1. Li3S4Sb (I-43m, no. 217): AM05 (remark: doubtful: it includes the strain energy of another functional's geometry) E_f -0.67 eV/atom
2. ordered Sn0.125Si0.375Ge0.5 (P-43m, no. 215), +2% isotropic strain within the (001) plane: MACE-MPA-0 (machine-learned potential) average volume per atom 23.7 Å^3/atom
3. O6PbRu2Sr (Fm-3m, no. 225), at a pressure of 6 GPa: DFT-PBEsol average volume per atom 11.7 Å^3/atom
4. CuInBr4 (C2/m), at 2 GPa: SevenNet-l3i5+D3(BJ) (machine-learned potential) average volume per atom 24.7 Å^3/atom